Simulation summary

1. patronite VS4 (C2/c): r2SCAN+rVV10 electron effective mass m* 4.80 m_0
2. SrPdF6 (R-3m): DFT-r2SCAN electron effective mass m* 2.30 m_0
3. H3OFeAs2F13 (Pnma): r2SCAN+U+rVV10 electron effective mass m* 0.84 m_0
4. TlTaP2O8 (C2/m): DFT-r2SCAN electron effective mass m* 1.60 m_0
5. C9H11FN6O2 (P-1): r2SCAN+rVV10 electron effective mass m* 4.10 m_0
6. AuBaTeF (P4/nmm): r2SCAN+rVV10 electron effective mass m* 0.38 m_0
7. LuRhO3 (Pnma): DFT-r2SCAN electron effective mass m* 3.20 m_0
8. PuBaKO4 (I4mm): DFT-r2SCAN electron effective mass m* 8.40 m_0
9. Ba2CaTeO6 (Fm-3m): DFT-r2SCAN electron effective mass m* 0.50 m_0
10. C10H10Cl2CuN2 (P2_1/c): r2SCAN+rVV10 electron effective mass m* 26.00 m_0
11. In2Ba2O5 (C2/c): DFT-r2SCAN electron effective mass m* 0.28 m_0
12. BaLaCuSe3 (Pnma): r2SCAN+rVV10 electron effective mass m* 0.79 m_0
13. ReTl2Cl6 (Fm-3m): r2SCAN+rVV10 electron effective mass m* 1.60 m_0
14. MgHg2CdS4 (I-42m): r2SCAN+rVV10 electron effective mass m* 0.15 m_0
15. MoSc3O6 (R-3): r2SCAN+U electron effective mass m* 2.50 m_0
16. K5AuO2Se (P4/mmm): r2SCAN+rVV10 electron effective mass m* 0.96 m_0